r2SCAN+rVV10 gives double perovskite Ba2ZnWO6 (on the lattice of Sr2ZnWO6) (remark: doubtful) a hole effective mass mh* harmonically averaged over directions of 0.746 m_0. DFT (PBEsol) predicts that K2BaMnV2O8 (space group #164) (+2% biaxial strain in the (11-20) plane, other dimensions held) (remark: doubtful) has a hole effective mass mh* harmonically averaged over directions of 7.090 m_0. DFT (PBEsol) gives RaAgSF (space group P4/nmm) (+1.5% uniaxial strain along [001]) a hole effective mass mh* harmonically averaged over directions of 0.656 m_0, a strain energy per atom of 0.572 meV per atom and a longitudinal stress in uniaxial tension (+) or compression (−) of 0.668 GPa. DFT (LDA) gives Li4CdN2 (space group #12) (+1.2% biaxial strain in the (0001) plane) a hole effective mass mh* harmonically averaged over directions of 1.169 m_0, a strain energy per atom of 1.393 meV per atom and an avg. in-plane stress (+ = tension) of 1.729 GPa. DFT (PBEsol) gives KHTeO3 (space group P-1) a hole effective mass mh* harmonically averaged over directions of 2.841 m_0. mTASK gives Ag2ZnSiSSe3 (space group #8) (+2.4% biaxial strain in the (001) plane) (remark: doubtful) a hole effective mass mh* harmonically averaged over directions of 0.683 m_0. DFT (LDA) gives AgSc4AlSe8 (space group #111) (+2.4% uniaxial strain along [100], other dimensions held) a hole effective mass mh* harmonically averaged over directions of 1.295 m_0. PBEsol+D3(BJ) predicts that TlInCl6 (space group #5) (-3.6% biaxial strain in the (001) plane) (remark: doubtful) has a hole effective mass mh* harmonically averaged over directions of 2.087 m_0. rSCAN predicts that CsRbCdFeH6 (space group P3m1) (remark: doubtful) has a hole effective mass mh* harmonically averaged over directions of 7.371 m_0. rev-vdW-DF2 gives C2H6Hg (space group #14) (at 1.5 GPa) a hole effective mass mh* harmonically averaged over directions of 1.674 m_0. rSCAN predicts that Cs2AgAuCl6 (space group #139) has a hole effective mass mh* harmonically averaged over directions of 0.373 m_0. mTASK gives PbLaPSe (space group #160) a hole effective mass mh* harmonically averaged over directions of 0.262 m_0.